DFT results

formula  symmetry  method  result
ordered ZnSe0.5Te0.5  P3m1  MACE-MPA-0 (machine-learned potential)  elastic stiffness c44 18.31 GPa
ordered In0.875Al0.125N  P-42m  PET-OMat-S (machine-learned potential)  elastic stiffness c44 84.95 GPa; VRH Poisson's ratio 0.293; Vickers hardness (empirical model) 9.190 GPa